1. PbCl2-type ThO2: r2SCAN Th–O nearest-neighbor distance 2.32 angstrom
2. LiSc3Br8 in R-3m: r2SCAN+rVV10 Li–Br nearest-neighbor distance 2.69 angstrom, Sc–Br nearest-neighbor distance 2.69 angstrom
3. Tl2InNpBr8 in P2/m: r2SCAN+U In–Br nearest-neighbor distance 2.57 angstrom, Np–Br nearest-neighbor distance 2.89 angstrom, Tl–Br nearest-neighbor distance 3.20 angstrom
4. MgB2S4 in P21/c: r2SCAN B–S nearest-neighbor distance 1.91 angstrom, Mg–S nearest-neighbor distance 2.47 angstrom
5. RbNaSeO3 in P-3m1: r2SCAN Se–O nearest-neighbor distance 1.70 angstrom, Na–O nearest-neighbor distance 2.46 angstrom, Rb–O nearest-neighbor distance 3.00 angstrom
6. Cr2Fe in Fmmm: r2SCAN Cr–Fe nearest-neighbor distance 2.53 angstrom
7. Rb2CuBr3Cl in Immm: r2SCAN+rVV10 Cu–Cl nearest-neighbor distance 2.48 angstrom, Cu–Br nearest-neighbor distance 2.55 angstrom, Rb–Br nearest-neighbor distance 3.38 angstrom
8. ZnSi2P3 in Imm2: r2SCAN Si–P nearest-neighbor distance 2.26 angstrom, Zn–P nearest-neighbor distance 2.37 angstrom
9. MgRh2Ga in Fm-3m: r2SCAN Mg–Rh nearest-neighbor distance 2.62 angstrom, Rh–Ga nearest-neighbor distance 2.62 angstrom
10. TiPd8Ge2 in C2/m: r2SCAN Pd–Ge nearest-neighbor distance 2.43 angstrom, Ti–Pd nearest-neighbor distance 2.64 angstrom
11. Li2ScCl5 in Cmcm: r2SCAN Li–Cl nearest-neighbor distance 2.40 angstrom, Sc–Cl nearest-neighbor distance 2.42 angstrom
12. NiCuIn4 in P4/mmm: r2SCAN Ni–In nearest-neighbor distance 2.67 angstrom, Cu–In nearest-neighbor distance 2.72 angstrom
13. CoMnP2O7 in P1: r2SCAN+U P–O nearest-neighbor distance 1.52 angstrom, Co–O nearest-neighbor distance 2.05 angstrom, Mn–O nearest-neighbor distance 2.13 angstrom
14. SrAu3Al2 in Pnma: r2SCAN Au–Al nearest-neighbor distance 2.53 angstrom, Sr–Au nearest-neighbor distance 3.29 angstrom
15. La6Ge2BiTe3 in C2/m: r2SCAN+rVV10 La–Ge nearest-neighbor distance 3.05 angstrom, La–Bi nearest-neighbor distance 3.22 angstrom, La–Te nearest-neighbor distance 3.23 angstrom
16. Ta3WMo2 in P4/mmm: r2SCAN Ta–Mo nearest-neighbor distance 2.78 angstrom, Ta–W nearest-neighbor distance 2.79 angstrom
17. K3BiAs6Se12 in P-3: r2SCAN+rVV10 As–Se nearest-neighbor distance 2.35 angstrom, Bi–Se nearest-neighbor distance 2.97 angstrom, K–Se nearest-neighbor distance 3.26 angstrom
18. Zr12IrIn3 in P4/mmm: r2SCAN Zr–Ir nearest-neighbor distance 2.93 angstrom, NN Zr–Zr separation 2.93 angstrom, Zr–In nearest-neighbor distance 3.15 angstrom
19. ScTi5Ga6 in C2/m: r2SCAN NN Ga–Ga separation 2.74 angstrom, Ti–Ga nearest-neighbor distance 2.78 angstrom, Sc–Ti nearest-neighbor distance 2.83 angstrom
20. Ca2ZnP2 in P21/c: r2SCAN Zn–P nearest-neighbor distance 2.39 angstrom, Ca–P nearest-neighbor distance 2.88 angstrom
21. CsNaMgTe2 in C2/m: r2SCAN+rVV10 Mg–Te nearest-neighbor distance 2.78 angstrom, Na–Te nearest-neighbor distance 2.98 angstrom, Cs–Te nearest-neighbor distance 3.85 angstrom
22. Y2TeO6 in P321: r2SCAN Te–O nearest-neighbor distance 1.92 angstrom, Y–O nearest-neighbor distance 2.20 angstrom
23. MoP2O7 in C2/c: r2SCAN+U P–O nearest-neighbor distance 1.50 angstrom, Mo–O nearest-neighbor distance 1.98 angstrom
24. SrPd7Bi2P2 in C2/m: r2SCAN Pd–P nearest-neighbor distance 2.28 angstrom, Pd–Bi nearest-neighbor distance 2.82 angstrom, Sr–Pd nearest-neighbor distance 3.02 angstrom
25. WNiSi in Pnma: r2SCAN Ni–Si nearest-neighbor distance 2.26 angstrom, W–Si nearest-neighbor distance 2.56 angstrom
26. Tl3Ac2NpSe6 in C2/m: r2SCAN+rVV10 Np–Se nearest-neighbor distance 2.96 angstrom, Ac–Se nearest-neighbor distance 3.10 angstrom, Tl–Se nearest-neighbor distance 3.30 angstrom
27. Ca3Cu2Ge4 in C2/m: r2SCAN Cu–Ge nearest-neighbor distance 2.33 angstrom, Ca–Cu nearest-neighbor distance 3.17 angstrom, Ca–Ge nearest-neighbor distance 3.18 angstrom
28. Li2Sr2Ge3 in Cmcm: r2SCAN NN Ge–Ge separation 2.47 angstrom, NN Li–Li separation 2.75 angstrom, Li–Ge nearest-neighbor distance 2.77 angstrom, Li–Sr nearest-neighbor distance 3.24 angstrom, Sr–Ge nearest-neighbor distance 3.25 angstrom
29. Sc5RhAl4 in P4/mmm: r2SCAN Sc–Rh nearest-neighbor distance 2.80 angstrom, Sc–Al nearest-neighbor distance 2.91 angstrom
30. KNaPdF6 in P312: r2SCAN Pd–F nearest-neighbor distance 1.92 angstrom, Na–F nearest-neighbor distance 2.29 angstrom, K–F nearest-neighbor distance 2.65 angstrom
31. La10Re2Br15 in P-1: r2SCAN+rVV10 La–Re nearest-neighbor distance 2.53 angstrom, La–Br nearest-neighbor distance 2.98 angstrom
32. HgMnSbI6 in P312: r2SCAN+U+rVV10 Mn–I nearest-neighbor distance 2.91 angstrom, Sb–I nearest-neighbor distance 3.02 angstrom, Hg–I nearest-neighbor distance 3.21 angstrom